First-principles data

At the Boltzmann equation in r2SCAN, with Ga's mass set to 52 level, gallium vanadate (No. 63) (temperature: 300, mass of: Ga, mass: 52.0) shows an orientation-averaged phonon thermal conductivity at 300 K from the Boltzmann transport equation using r²SCAN and a modified mass for one element of 13.63 W/mK, a phonon thermal conductivity κ$_{ph}$ in the highest-κ direction at 300 K, from the Boltzmann equation with r2SCAN and a modified mass for one element of 16.55 W/mK, a lattice thermal conductivity along the least conductive direction at 300 K (BTE, r2SCAN, one element's atomic mass modified) of 11.76 W/mK, a ratio of maximum to minimum directional lattice thermal conductivity at 300 K from the Boltzmann transport equation with r2SCAN and an altered atomic mass for one element of 1.41, a κ$_{lat}$ (avg., isotopically pure, 300 K, r2SCAN-BTE, mass of one element modified) of 13.69 W/mK and a mean fractional linewidth ⟨Γ/ω⟩ at T = 300 K from the phonon BTE (r2SCAN, one element assigned a different mass) of 1.52 %.
According to DFT (r2SCAN), the (100) surface plane of SrY$_2$F$_8$ (No. 12) has a surface energy σ of 0.61 J/m².
At the HSE06+D3 level, MnIn2F6 (Imma) shows a mean atomic volume of 18.1 Å3/atom.
At the DFT (r2SCAN) level, Ba$_2$TeF$_2$ (No. 164) shows a total magnetic moment per atom of 0.00 μ_B/atom.
At the Boltzmann equation in r2SCAN level, MgAl10O16 (Cm) (temperature: 300) shows an isotropic average of the lattice thermal conductivity at 300 K at the r2SCAN level of 22.93 W/mK, a smallest principal value of the lattice thermal conductivity tensor at 300 K from the Boltzmann transport equation with r²SCAN of 18.82 W/mK, a r2SCAN Boltzmann-transport lattice thermal conductivity anisotropy (highest/lowest direction) at 300 K of 1.33, a r2SCAN BTE mode-averaged phonon linewidth normalized by frequency at 300 K of 0.83 % and a relative coherence contribution to the lattice thermal conductivity at 300 K (BTE, r2SCAN) of 3.33 %.
At the DFT (r2SCAN) level, the (011) surface plane of LiGd$_2$RuO$_6$ (No. 14) shows a surface energy σ of 1.17 J/m².
At the DFT (r2SCAN) level, Sr$_3$CdIrO$_6$ (No. 167) shows a mean atomic volume of 14.2 Å3/atom.
According to r2SCAN+rVV10, BaSr(O$_2$)$_2$ (No. 12) has a calculated density of 5.27 g/cm3, a decomposition energy (negative if stable) of 34 meV per atom and a cohesive energy of the solid of 4.70 eV/atom.
At the DFT (r2SCAN) level, Cu$_2$CdSnTe$_2$S$_2$ (No. 5) (carriers: holes, per-atom: 0.05) shows a superconducting T$_c$ at 0.05 holes/atom (r2SCAN) of 0.0 K, an anisotropic T$_c$ at a doping of 0.05 holes per atom (r2SCAN) of 0.0 K, a r2SCAN λ$_{ep}$ at a hole doping of 0.05 h⁺/atom of 0.194 and a r2SCAN logarithmically averaged phonon energy ħω_log at a doping of 0.05 holes per atom of 10.5 meV.
According to DFT (r2SCAN), Cu$_2$MgSiSe$_2$S$_2$ (No. 31) (temperature: 300) has a r2SCAN BTE lattice thermal conductivity along c at 300 K of 3.98 W/mK.
At the DD-RSH-CAM with spin-orbit coupling level, LiMg$_2$InTe$_4$ (No. 121) shows a computed DD-RSH-CAM minimum direct gap minus fundamental gap of 0.00 eV.
At the phonons alone in r2SCAN, at 300 K level, Ca$_4$Cu (No. 12) shows an electron λ$_{mfp}$ (300 K, r2SCAN) of 14.4 nm.
At the r2SCAN+U level, SrSCl (No. 71) shows a computed direct gap E$_g$^dir of 2.61 eV.
According to DD-RSH-CAM with spin-orbit coupling, monoclinic YAM has a computed energy gap of 7.68 eV.
At the hybrid DFT (HSE06) level, Cu$_2$Te$_3$ (No. 12) shows a calculated density of 7.07 g/cm3 and a decomposition energy (negative if stable) of 85 meV per atom.
At the DFT (r2SCAN) level, Li$_5$ReO$_5$ (No. 12) shows a mean atomic volume of 9.3 Å3/atom.
According to phonons alone in r2SCAN, at 300 K, Pt$_5$InP (No. 123) has an electron λ$_{mfp}$ (300 K, r2SCAN) of 21.1 nm.
At the DFT (r2SCAN) level, CdGeAsP (No. 24) shows a r2SCAN electronic dielectric constant of 12.39.
At the Meep, on r2SCAN level, Zr$_2$Tc (No. 63) shows a dense-line contrast of the mask of 91.5 % and a mask's best-focus shift between two pitches of 13.5 nm.
According to phonons alone in r2SCAN, at 300 K, Zr3TaC2N2 (R-3m) has an electron λ$_{mfp}$ (300 K, r2SCAN) of 5.2 nm.
According to r2SCAN with the gap of G₀W₀@r2SCAN, with independent particles, Sr$_3$InIrO$_6$ (No. 167) (gap: G0W0, wavelength: 248, period: 100, width: 30, height: 150) has a film refractive index at 248 nm of 2.25 and an extinction coefficient κ of the film at a wavelength of 248 nm of 0.35.
According to r2SCAN, from the optical spectrum, bct Sn (I4/mmm) has a free-carrier plasma frequency ω$_p$ of 11.40 eV.
According to r2SCAN+rVV10, the (11$\bar{2}$0) surface plane of CuPt-ordered In$_2$SbAs has a valence band maximum below the vacuum level of 4.86 eV.
At the DFT (r2SCAN) level, Na2CuO2 (Cmc21) shows a highest magnetic moment on any atom of 0.60 μB, a μ_0M_s of 0.00 T and a lowest energy among non-FM spin configurations, referenced to FM of -12 meV per magnetic atom.